{"compound": "rhombohedral GaPtMg₂O₆", "space_group": "R3", "system": "Ga_Pt⁰ center, pure-element reservoirs, 40-atom supercell", "method": "r²SCAN", "E_f [eV]": -1.79}
{"compound": "Mg5ZnIn2", "space_group": "C2/m", "system": "neutral In vacancy, 32-atom cell, from the pure elements", "method": "PET-OMat-S (machine-learned potential)", "E_f [eV]": 0.57}
{"compound": "hexagonal Pd₇B₃", "space_group": "P6₃mc", "system": "Vac_Pd⁰ center (site 3 of 3), Pd-rich limit, 40-atom supercell", "method": "PET-MAD-S 1.6 (machine-learned potential)", "E_f [eV]": 1.50}
{"compound": "cubic AlCuPtZr", "space_group": "F4̄3m", "system": "Vac_Cu⁰ center, pure-element reservoirs, 32-atom supercell", "method": "mBEEF", "E_f [eV]": 0.11}